## cubic ordered Mg₀.₂₅Zn₀.₇₅S in P4̄3m
DFT-r2SCAN results
volume per atom: 20.3 Å3/atom

## orthorhombic potassium copper sulfide KCuS in Pnma
DFT-r2SCAN results
mass density: 2.54 g cm⁻³
ΔE vs. competing phases: -7 meV per atom
cohesive energy: 3.43 eV per atom

## SrGaCl3 in R3c
r2SCAN+rVV10 results
net spin moment: 0.00 Bohr magnetons per atom

## Ge2Sb2Se5 in P-3m1
optB86b-vdW results
mass density: 5.64 g cm⁻³
D(EF): 0.012 per eV per atom

## orthorhombic NaB₂P₂ in Pmm2
DFT-r2SCAN results
a* minus b* in the CIE L*a*b* colour space: 37

## monoclinic CsNbB₂O₆ in Cm
DFT-r2SCAN results
mass density: 3.83 g cm⁻³
ΔE vs. competing phases: -17 meV per atom
cohesive energy: 6.37 eV per atom

## triclinic NH₄GaBr₂ in P1
DFT-r2SCAN results
heat of formation: -0.56 eV per atom

## Li2SnSe3 in Cc
r2SCAN+rVV10 results
net spin moment: 0.00 Bohr magnetons per atom

## orthorhombic lanthanum scandium selenide LaScSe₃ in Pnma
DFT-HSE06 results
theoretical energy band gap: 2.26 eV

## monoclinic Ra(ClO₂)₂ in C2/m
HSE06, on the structure from r2SCAN, of the electrons alone, at long wavelengths results
HSE06 birefringence: 0.254
HSE06 refractive index: 1.659

## rhombohedral Ca₆HgSI₆Cl₆ in R3̄
DFT-r2SCAN results
volume per atom: 32.6 Å3/atom

## Sn4TeBr6 in Cm
r2SCAN+rVV10 results
net spin moment: 0.00 Bohr magnetons per atom

## cubic CdPo in Fm3̄m
PBEsol with the coupling to phonons results
Sommerfeld coefficient: 6.35 mJ/(mol K²)

## hexagonal Sc₃O₃(BO₃) in P6₃/m
DFT-r2SCAN results
heat of formation: -3.51 eV per atom

## tetragonal zinc indium telluride ZnIn₂Te₄ in I4̄2m
DFT-HSE06 results
theoretical energy band gap: 1.41 eV
measured: ZnIn2Te4 (phase not stated): band gap 1.41 eV (85 K, indirect, unpolarized, reflection)

## rhombohedral rubidium bismuth sulfide RbBiS₂ in R3̄m
DFT-r2SCAN results
high-frequency dielectric constant ε∞: 6.87